Simulation summary

Compound & System & Theory & Remark & Net Ru growth per cycle (300 °C) [atoms/nm²] \\
\hline
Ru(chd)(CO)$_3$/H$_2$O thermal ALD process for Ru on Ru(10-15) & doses: 10 Pa for 2 s then 100 Pa for 10 s, with 5 s purges, chd: 1,3-cyclohexadiene & a mean-field microkinetic model on RPBE//rev-vdW-DF2 (worse than guessing on published processes) & this model missed its lab check; every site acts as a step edge in the model; the precursor already loosens a ligand as it lands; the model has no sink for the precursor's carbon, so any that stays limits growth; self-limited growth; growth that counts as self-limited may still rise with the dose & 28 \\